{"compound": "an S vacancy with added F near the interface of amorphous HfO2 on monolayer WS2", "system": "1.5 Å into the monolayer WS2 from interface 1", "method": "HISS", "remark": "one site in one model; the same calculation in HSE06 missed its lab check", "(+1/0) charge transition level above the VBM of monolayer WS2 [eV]": 1.14}